compound; symmetry; system; method; remark; result
MnCaCl6; -; neutral Mn-on-Cl antisite defect (Mn_Cl) in a sheet, 32-atom supercell; PBEsol; doubtful: a label or description may not fit the structure that was computed; "total magnetization of the cell 20 μ_B; maximum local spin moment 4.318 μ_B"
AuCuLaGe2(1 0 0) surface; I-4m2; 8.5 Å slab; PBEsol; -; specific surface energy 1.31 J/m²
Zr2Hf(10-10) surface; P6/mmm; 8.6 Å slab; r2SCAN; -; work function φ 3.22 eV
V2S; P4/nmm; -; r²SCAN+D3(BJ); -; "unit cell dimension a 3.063 Å; unit cell dimension c 8.836 Å; density ρ 5.367 g/cm3; mean NN distance 2.396 Å; average spacing between adjacent layers 8.836 Å"
Hf2CSe; R3m; Zr-on-Hf substitution (Zr_Hf) (site 1 of 2), 1 of 14 replaced; PBEsol; -; ΔE_sub -0.18 eV
Cs2Sr2PAs; P4mm; Si substituting for As, 25% Si; r2SCAN; -; calculated electronic gap between occupied and empty levels 0.465 eV
chalcopyrite GaCuTe2(1 1 0) surface; -; 4.2 Å slab; HSE06; -; electron affinity χ 3.49 eV
Ti3Zr3SiAs2(10-10) surface; P-62m; 12.0 Å slab; r²SCAN+SOC; -; work function φ 3.63 eV